Computed values

| formula | system | functional | remark | energy of the final state relative to the neutral passivated site alone and a hole at the valence edge of Si0.5Ge0.5 [eV] |
|---|---|---|---|---|
| unsaturated bond on three-coordinate Si (nearest neighbors Ge, O and Si) near the boundary between SiO₂ and the (001) face of Si₀.₅Ge₀.₅ strained to the lattice parameter of Si | 0.7 Å into the Si0.5Ge0.5 from interface 2, total charge +1, reaction: Si-H → bare Si + H in a nearby bond | DFT-HSE06 | one path at one site in one model; the products have a lower arrangement; this method missed its lab check | 2.44 |